Formula	Space group	Case	Functional	Remark	Formation enthalpy [eV atom⁻¹]
NiCoZr₂Ge₂	P2₁/c, No. 14	(2,2) superlattice	DFT-r2SCAN	-	-0.74
TiCrMn	I4mm	-	RPA@r2SCAN	-	-0.14
Sn₂ZnMgSb₄	I4̄, No. 82	(3,3) superlattice	DFT (LDA)	doubtful: it includes the strain energy of another functional's geometry	-0.05
A15 V3Ga	Pm-3n	-	RPA@PBEsol	doubtful: it includes the strain energy of another functional's geometry	-0.22